Computed values

Y4NS3 in I4/mmm was studied in PBEsol, where its volume equals 19.0 Å³ per atom. Within rVV10, CrIrS in Cmcm is found to have a volume of 16.9 Å³ per atom. Within MACE-MPA-0 (machine-learned potential), Nb7Cu in No. 123 is found to have a volume of 17.5 Å³ per atom. FeRu3Ga12 in No. 38 was studied in r²SCAN, where its volume equals 17.0 Å³ per atom.